chalcopyrite ZnGeSb₂ (211) | r²SCAN+rVV10 | surface energy per unit area 0.73 J/m2
HBO2 (space group P212121), (010) surface | r²SCAN+rVV10 | surface energy per unit area 0.50 J/m2
cubic lithium cobalt silicide (LiCo₂Si) (space group Fm3̄m, No. 225), (110) facet, no spin | r²SCAN | surface energy per unit area 2.27 J/m2
CdZn2TeSe2 (space group Cc), (010) surface | r²SCAN+rVV10 | surface energy per unit area 0.43 J/m2
tetragonal Fe-Ni-Ir compound FeNiIr₂ (111) (space group I4̄m2, No. 119) | r²SCAN | surface energy per unit area 2.45 J/m2
orthorhombic barium magnesium telluride (BaMgTe₂) (space group Pnma, No. 62), (001) facet | r²SCAN+rVV10 | surface energy per unit area 0.57 J/m2
cubic niobium bismuth antimonide (Nb₆BiSb) (space group F4₁32, No. 210), (311) facet | r²SCAN | surface energy per unit area 1.92 J/m2
orthorhombic ordered Hg₀.₅Zn₀.₅S (110) (space group Pna2₁, No. 33) | r²SCAN+rVV10 | surface energy per unit area 0.45 J/m2
MnGa3As4 (space group P-43m), (331) surface | r²SCAN | surface energy per unit area 0.76 J/m2
trigonal Co-Ni-Zn-Ga compound Co₂NiZnGa₂ (101̄2) (space group P3̄m1, No. 164) | r²SCAN | surface energy per unit area 1.65 J/m2
monoclinic Mg₃Te₂Se (331̄) (space group Cc, No. 9) | r²SCAN+rVV10 | surface energy per unit area 0.51 J/m2
ScZr2NbFe8 (space group P-4m2), (103) surface | r²SCAN+rVV10 | surface energy per unit area 2.67 J/m2